## bare W(110), reaction AlCl3 → AlCl2* + Cl* at a full inhibitor layer of butanethiol (bound by BuSH → C4H9S* + ½ H2; 6.1 per nm²), less one molecule per cell,, 1.48 nm² cell
optB88-vdW//r2SCAN+rVV10 results
remark: not checked against measurements; the inhibitors move aside, over an unknown barrier; the reference layer relaxed to a lower form; the top may be a constrained point on the way into the layer
ΔE‡ relative to the separated reactants: 0.24 eV

## a-SiO2 with a surface OH coverage of 4.1 per nm², tris(tert-butoxy)(hydroxy)silane adsorbed on a full inhibitor layer of (dimethylamino)trimethylsilane (bound by SiMe3(NMe2) + H* → SiC3H9* + C2H7N; 2.8 per nm²), 1.45 nm² cell, gas at 10 Pa
transition-state theory on ωB97M-V//r2SCAN+rVV10 results
remark: not checked against measurements; one patch of a glass that a learned potential made; the slab has a lower form; with estimated vibrations
log10 of the equilibrium fractional coverage of the molecular (non-dissociated) precursor state at 250 °C, ignoring its reactions: -8.6

## TiN(111), with a full layer of F in the places of the next N, MoO2Cl2 adsorbed, 0.93 nm² cell, gas at 10 Pa
transition-state theory on optB88-vdW//r2SCAN+rVV10 results
remark: not checked against measurements; includes a rearrangement of the surface
log10 of the equilibrium fractional coverage of the molecular (non-dissociated) precursor state at 250 °C, ignoring its reactions: -11.7

## a-HfO2 with a surface OH coverage of 6.7 per nm², reaction [C2H3O2]* + HfCp(OMe)3 → OMe* + [C2H3O2]Hf(C5H5)(OMe)2* (HfCp(OMe)3 = (cyclopentadienyl)trimethoxohafnium) at a full inhibitor layer of acetic acid (bound by AcOH + OH* → C2H3O2* + H2O; 6.7 per nm²), less one molecule per cell,, 1.19 nm² cell, gas at 10 Pa
transition-state theory on optB88-vdW//r2SCAN+rVV10 results
remark: not checked against measurements; a higher saddle may lie on the way; an unconfirmed saddle; one patch of a glass that a learned potential made; with estimated vibrations
log10(r_net / s⁻¹) per site at 150 °C, competing reactions neglected: -10.5
log10(r_net / s⁻¹) per site at 250 °C, competing reactions neglected: -9.9
log10(r_net / s⁻¹) per site at 350 °C, competing reactions neglected: -9.6

## bare Cu(100), reaction Ru(tmm)(CO)3 → Ru(tmm)(CO)2* + CO* (Ru(tmm)(CO)3 = tricarbonyl(trimethylenemethane)ruthenium) at a full inhibitor layer of (dimethylamino)trimethylsilane (bound by SiMe3(NMe2) → SiC5H14N* + ½ H2; 2.0 per nm²), less one molecule per cell,, 1.01 nm² cell
rev-vdW-DF2//r2SCAN+rVV10 results
remark: not checked against measurements
ΔE‡ relative to the separated reactants: -0.53 eV
activation energy from the adsorbed state: 0.27 eV
transition-state destabilization by the inhibitor (positive if raised), inhibited minus uninhibited surface at their respective best sites: -0.03 eV
reaction energy before product desorption, relative to the separated reactants: -1.28 eV

## bare Ru(0001) surface, reaction C8H18O3P* + H2O → OctPO3H2 + OH* at a full inhibitor layer of octylphosphonic acid (bound by OctPO3H2 → PC8H18O3* + ½ H2; 5.7 per nm²), 1.57 nm² cell, gas at 10 Pa
transition-state theory on optB88-vdW//r2SCAN+rVV10 results
remark: r2SCAN+rVV10 missed its lab check on layers' densities and losses; a higher saddle may lie on the way; includes a rearrangement of the surface; other bonds change too
log10(r_net / s⁻¹) per site at 150 °C, competing reactions neglected: -26.1
log10(r_net / s⁻¹) per site at 250 °C, competing reactions neglected: -21.0
log10(r_net / s⁻¹) per site at 350 °C, competing reactions neglected: -17.6
log10(r_net / s⁻¹) per site at 450 °C, competing reactions neglected: -15.2

## La2O3(0001) (hexagonal, hydroxylated, 10.0 OH/nm²), reaction Ru(tmm)(CO)3 → Ru(tmm)(CO)2* + CO (Ru(tmm)(CO)3 = tricarbonyl(trimethylenemethane)ruthenium) at a full inhibitor layer of butanethiol (bound by BuSH + OH* → C4H9S* + H2O; 5.8 per nm²), less one molecule per cell,, 1.20 nm² cell
HSE06-D3(BJ)//r2SCAN+rVV10 results
remark: not checked against measurements; from a constrained structure, not a true saddle; the slab has a lower form; the surface has many forms, and lower ones may exist
ΔE‡ relative to the separated reactants: 3.34 eV
activation energy from the adsorbed state: 3.97 eV
transition-state destabilization by the inhibitor (positive if raised), inhibited minus uninhibited surface at their respective best sites: 2.69 eV